Simulation summary

CaCu2Si2 (I4/mmm, tetragonal) by r²SCAN, for the best-conducting or the mean polarisation => lowest plasmon energy ħω_p (highest-conductivity or averaged polarization) 15.10 eV
CsHgO (I4/mmm, tetragonal) by HSE06 => calculated band gap 2.6 eV
ScTaS4 (C2, monoclinic) by r²SCAN, of the electrons alone, at long wavelengths => refraction index 2.820, n_max − n_min 0.921
AuCl (aurous chloride) (P42/ncm, tetragonal) by vdW-DF-cx => formation energy per atom -0.2 eV/atom; vs experiment: AuCl (I41/amd): formation enthalpy = -34 kJ/mol, or -0.176 eV/atom (298 K)
ScBrO2 (R-3m, rhombohedral) by r²SCAN => D_calc 4.39 g/cm³, E_hull (compound itself excluded from the hull) 230 meV atom⁻¹, E_coh per atom 4.94 eV/atom
Ba2HfSi2O8 (P4bm, tetragonal) by G0W0 from r²SCAN => minimum direct band gap Eg (G0W0 on r2SCAN) 7.08 eV, energy of the minimum direct gap above Eg in r²SCAN-based G₀W₀ 0.00 eV
CaAl2O4 (calcium monoaluminate) (Fd-3m, cubic) by HSE06 => calculated smallest direct gap 6.32 eV, D_calc 3.50 g/cm³; vs experiment: CaAl2O4 (monoclinic, P21/c): density = 2.98 g/cm³ (298 K)
Li2Mg2In (R-3m, rhombohedral) by r²SCAN => volume per atom 20 Å3/atom